Compound; Symmetry; Case; Method; Remark; Result; experiment
orthorhombic TcUC₂; #62; -; r2SCAN+D3(BJ); -; energy of formation -0.3 eV per atom; -
eta-AuSn4; Ccce; (001) surface, 13.0 Å film; SevenNet-l3i5 (machine-learned potential); -; surface energy 0.3 J/m²; -
orthorhombic ZnSe (zinc(II) selenide); #59; (010) surface plane, 12.3-Å-thick slab; r2SCAN+D3(BJ); -; electron affinity 3.7 eV; ZnSe (cubic, F-43m): electron affinity 4.09 eV
CaZrV2O8; I-4m2; (100) surface, 7.0 Å film; r²SCAN; -; calculated smallest direct gap 3.259 eV; -
ScHfPt4Al2; P-6m2; Ti substituting for Hf, 1 in 4; PBEsol; -; density of states within about 0.4 eV of the Fermi level 0.505 states/eV per atom; -
tetragonal BiAu₃Sr₄; #139; neutral strontium monovacancy, relative to the pure elements, supercell of 32 atoms; HSE06; doubtful: it includes the strain energy of another functional's geometry; defect formation energy 1.7 eV; -
hexagonal NiCl₂ (nickel dichloride); #186; two-dimensional crystal, 2-layer stack; TASK; -; net moment 0.7 μB per atom; -
tetragonal InPd₁₄Mg; #123; neutral palladium monovacancy (site 2 of 5), 32-atom supercell; PBEsol; -; density of states within about 0.4 eV of the Fermi level 1.119 states/eV per atom; -
orthorhombic Al₉WTi₂; #69; -; EAM (force field); doubtful: it relaxed to a cell whose proportions differ from the given one's by over 8%; volume 17 Å³ per atom; -
Zr2TiNbN4; P-6m2; neutral Zr-on-Nb antisite, 72-atom cell; HSE06; -; density of states within about 0.4 eV of the Fermi level 0.295 states/eV per atom; -
monoclinic Ba₂SiSe₅; #8; -; HSE06; -; "calculated widest gap near the Fermi level 1.852 eV; calculated gap between filled and empty levels 1.852 eV"; -
Mo4AlGeC2; P-6m2; -; LAK; -; density of states within about 0.4 eV of the Fermi level 0.549 states/eV per atom; -